## gaseous c-C4H2F6⁺, doublet, rearranged, cation of: 1,1,2,2,3,3-hexafluorocyclobutane
ωB97X-D3(BJ) results
least positive Hirshfeld charge on one F atom: -0.02 e
most positive Hirshfeld charge on one F atom: 0.05 e
lowest Hirshfeld spin population on one F atom: 0.01
highest Hirshfeld spin population on one F atom: 0.08

## gaseous CH2FCF3⁺, doublet, cation of: 1,1,1,2-tetrafluoroethane
ωB97X-D3(BJ) results
least positive Hirshfeld charge on one F atom: 0.05 e
most positive Hirshfeld charge on one F atom: 0.06 e
Hirshfeld charge on the CH2 group: 0.43 e
Hirshfeld charge on the C atom that bears no H: 0.35 e
lowest Hirshfeld spin population on one F atom: 0.09
highest Hirshfeld spin population on one F atom: 0.14

## gaseous C6F6⁺, doublet, cation of: hexafluorobenzene
ωB97X-D3(BJ) results
least positive Hirshfeld charge on one F atom: 0.03 e
most positive Hirshfeld charge on one F atom: 0.07 e
least positive Hirshfeld charge on one C atom: 0.10 e
most positive Hirshfeld charge on one C atom: 0.18 e
lowest Hirshfeld spin population on one F atom: 0.01
highest Hirshfeld spin population on one F atom: 0.10

## gaseous CF3SF5⁻, doublet, anion of: trifluoromethylsulfur pentafluoride
ωB97X-D3(BJ) results
least positive Hirshfeld charge on one F atom: -0.38 e
most positive Hirshfeld charge on one F atom: -0.10 e
Hirshfeld charge on the C atom: 0.14 e
Hirshfeld charge on the S atom: 0.40 e
lowest Hirshfeld spin population on one F atom: 0.00
highest Hirshfeld spin population on one F atom: 0.32